Compound & Symmetry & System & observed & Theory & Remark & Result \\
\hline
AlGa$_2$N$_3$ (aluminum gallium nitride) & P3m1 & - & - & PET-OMat-S (machine-learned potential) & - & volume 11.4 Å³ per atom \\
(0001) dhcp Al surface & - & 4.7 Å slab & Al (Fm-3m): mean surface energy 0.98 J/m² & PET-OMAD-S (machine-learned potential) & - & E$_{surf}$ 0.87 J m⁻² \\
Y3AlN4 & P-43m & neutral F interstitial, 32-atom cell, from the pure elements & - & SevenNet-l3i5 (machine-learned potential) & - & E$_{form}$ -4.74 eV \\
InGaTeSe & Ima2 & - & - & DFT (PBE) & doubtful: it includes the strain energy of another functional's geometry & alloy formation enthalpy from the I4/mcm parent compounds InGaSe$_2$ and InGaTe$_2$ 10.41 meV/atom \\
(110) monoclinic CoGe surface & - & 7.1 Å slab & - & r2SCAN meta-GGA & doubtful: it includes the strain energy of another functional's geometry & E$_{surf}$ 1.66 J m⁻² \\
KCu$_2$VSe$_4$ (potassium copper vanadium selenide) & Ama2 & - & - & DFT-LDA & - & theoretical max. energy gap near E$_F$ 0.769 eV; theoretical HOMO-LUMO gap 0.769 eV \\
Li$_2$TaNbO$_6$ (lithium tantalum niobium oxide) & R3 & neutral niobium-on-tantalum antisite defect (Nb$_{Ta}$), 40 atoms per supercell, pure elements as reference & - & TPSS & doubtful: it includes the strain energy of another functional's geometry & E$_{form}$ 0.54 eV \\
Cd3 S4 Se2 Zn3 & P3m1 & neutral zinc vacancy (V$_{Zn}$) (next to 1 S and 3 Se), simulation box of 36 atoms & - & DFT (PBE) & doubtful: the moment doesn't fit the electron count, so bands are partly filled on this k-mesh & theoretical max. energy gap near E$_F$ 0.713 eV; theoretical HOMO-LUMO gap 0.000 eV \\